DFT results

gas-phase reaction Ru(acac)3 + HF → RuF(acac)2 + Hacac, acac: acetylacetonato / PBE0-D3(BJ) (remark: not checked against measurements) / reaction enthalpy at 298 K: 114.1 kJ/mol / reaction entropy at 298 K and 1 bar: 73 J/(mol K)
the gas-phase insertion GeH4 + SiH2 → GeH3SiH3 / ωB97X-D3(BJ) / entropy of reaction at 298 K and 1 bar: -133.8 J/(mol K) / ΣZPE(products) − ΣZPE(reactants): 16.6 kJ/mol